Computed values

HSE06 run on (100) Pd5Au surface (C2/m), thickness t = 4.5 Å (remark: doubtful: it includes the strain energy of another functional's geometry) finished: E_surf = 1.24 J m⁻²
MEAM (force field) run on Pt2Cu (P63/mmc), (0001) surface, 6.6 Å film finished: E_surf = 1.28 J m⁻²
LDA run on NiAu2Zn2 (C2/m), (001) surface, 10.6 Å film (remark: doubtful: it includes the strain energy of another functional's geometry) finished: E_surf = 1.49 J m⁻²
HSEsol run on (100) Pd2Ni surface (I4/mmm), thickness t = 5.4 Å (remark: doubtful: it includes the strain energy of another functional's geometry) finished: E_surf = 1.82 J m⁻²
HSE06 run on (100) CdHgZnS3 surface (P21), thickness t = 6.0 Å finished: E_surf = 0.33 J m⁻²
HSE06 run on (100) NaAg2AsO4 surface (I-42m), thickness t = 4.9 Å finished: E_surf = 0.56 J m⁻²
HSE06 run on (100) Ag2HgSiSe4 surface (I-42m), thickness t = 8.8 Å finished: E_surf = 0.43 J m⁻²
HSE06 run on SrLaCoH6 (F-43m), (110) surface, 5.1 Å film (remark: doubtful: it includes the strain energy of another functional's geometry) finished: E_surf = 0.84 J m⁻²